## La2GaAl5 in Amm2, (010) surface, 9.9 Å film
r2SCAN+SOC results
workfunction: 3.45 eV